Computed values

## CaMnF6 (space group R-3, #148)
r2SCAN+U results
electron density of states mass: 13 m_e
effective density of conduction states at 300 K: 1.1e+21 per cm³
distance to the next conduction band of its spin: 0.00 eV
distance to the conduction bottom of the other spin: 0.66 eV
hole mass: 7.2 m_e
hole density of states mass: 12 m_e

## Tl2MnCrS4 (space group Fddd, #70)
r2SCAN+rVV10 results
electron density of states mass: 1.8 m_e
effective density of conduction states at 300 K: 6e+19 per cm³
distance to the next conduction band of its spin: 0.67 eV
hole mass: 4.6 m_e
hole density of states mass: 5.1 m_e
effective density of valence states at 300 K: 2.8e+20 per cm³

## Na2ThGeSe4 (space group P2/m, #10)
r2SCAN+rVV10 results
electron density of states mass: 1.3 m_e
effective density of conduction states at 300 K: 3.9e+19 per cm³
distance to the next conduction band: 0.31 eV
hole mass: 0.57 m_e
hole density of states mass: 0.87 m_e
effective density of valence states at 300 K: 2e+19 per cm³

## GdCu(SeO3)2Cl (space group P-1, #2)
DFT-r2SCAN results
electron density of states mass: 13 m_e
effective density of conduction states at 300 K: 1.2e+21 per cm³
distance to the next conduction band of its spin: 0.00 eV
distance to the conduction bottom of the other spin: 0.10 eV
hole mass: 39 m_e
hole density of states mass: 14 m_e

## BaAg2SiO4 (space group I222, #23)
DFT-r2SCAN results
electron density of states mass: 0.38 m_e
effective density of conduction states at 300 K: 5.8e+18 per cm³
distance to the next conduction band: 2.59 eV
hole mass: 1.1 m_e
hole density of states mass: 1.1 m_e
effective density of valence states at 300 K: 2.9e+19 per cm³

## Sr2TiO(AsO4)2 (space group Cc)
DFT-r2SCAN results
electron density of states mass: 4.5 m_e
effective density of conduction states at 300 K: 2.4e+20 per cm³
distance to the next conduction band: 0.06 eV
hole mass: 5.5 m_e
hole density of states mass: 8.1 m_e
effective density of valence states at 300 K: 5.8e+20 per cm³

## C11H12ClN3O (space group P-1, #2)
r2SCAN+rVV10 results
electron density of states mass: 4.0 m_e
effective density of conduction states at 300 K: 2e+20 per cm³
distance to the next conduction band: 0.32 eV
hole mass: 11 m_e
hole density of states mass: 11 m_e
effective density of valence states at 300 K: 9e+20 per cm³

## RbFe2Se3 (space group Cmcm, #63)
r2SCAN+rVV10 results
electron density of states mass: 6.0 m_e
effective density of conduction states at 300 K: 3.7e+20 per cm³
distance to the next conduction band of its spin: 0.00 eV
hole mass: 1.5 m_e
hole density of states mass: 2.1 m_e
effective density of valence states at 300 K: 7.7e+19 per cm³

## FePdSbO6 (space group P-31c, #163)
r2SCAN+U results
electron density of states mass: 13 m_e
effective density of conduction states at 300 K: 1.2e+21 per cm³
distance to the next conduction band of its spin: 0.00 eV
hole mass: 2.5 m_e
hole density of states mass: 5.6 m_e
effective density of valence states at 300 K: 3.3e+20 per cm³

## Rb2NbNiS4 (space group Fddd)
r2SCAN+rVV10 results
electron density of states mass: 17 m_e
effective density of conduction states at 300 K: 1.8e+21 per cm³
distance to the next conduction band of its spin: 0.00 eV
hole mass: 27 m_e
hole density of states mass: 14 m_e
effective density of valence states at 300 K: 1.3e+21 per cm³

## SrGaAlS4 (space group P4/nbm, #125)
DFT-r2SCAN results
electron density of states mass: 0.43 m_e
effective density of conduction states at 300 K: 7e+18 per cm³
distance to the next conduction band: 1.92 eV
hole mass: 1.0 m_e
hole density of states mass: 3.8 m_e
effective density of valence states at 300 K: 1.8e+20 per cm³

## ZnInAlTe2Se2 (space group P1, #1)
r2SCAN+rVV10 results
electron density of states mass: 0.28 m_e
effective density of conduction states at 300 K: 3.7e+18 per cm³
distance to the next conduction band: 0.61 eV
hole mass: 0.44 m_e
hole density of states mass: 0.83 m_e
effective density of valence states at 300 K: 1.9e+19 per cm³

## C6H12CaN4O9S2 (space group P-1, #2)
r2SCAN+rVV10 results
electron density of states mass: 6.4 m_e
effective density of conduction states at 300 K: 4e+20 per cm³
distance to the next conduction band: 0.12 eV
hole mass: 24 m_e
hole density of states mass: 9.2 m_e
effective density of valence states at 300 K: 7e+20 per cm³

## Cs5CuBi2 (space group R-3m, #166)
r2SCAN+rVV10 results
electron density of states mass: 0.20 m_e
effective density of conduction states at 300 K: 2.2e+18 per cm³
distance to the next conduction band: 0.69 eV
hole mass: 1.1 m_e
hole density of states mass: 2.2 m_e
effective density of valence states at 300 K: 8.5e+19 per cm³

## Ga2VBr2Cl6 (space group P-3)
r2SCAN+U+rVV10 results
electron density of states mass: 10 m_e
effective density of conduction states at 300 K: 8.3e+20 per cm³
distance to the next conduction band of its spin: 0.00 eV
hole density of states mass: 18 m_e
effective density of valence states at 300 K: 1.9e+21 per cm³
distance to the next valence band of its spin: 0.06 eV

## RbYVCl6 (space group P-31c)
r2SCAN+U+rVV10 results
electron density of states mass: 11 m_e
effective density of conduction states at 300 K: 9e+20 per cm³
distance to the next conduction band of its spin: 0.00 eV
distance to the conduction bottom of the other spin: 0.01 eV
hole density of states mass: 22 m_e
effective density of valence states at 300 K: 2.7e+21 per cm³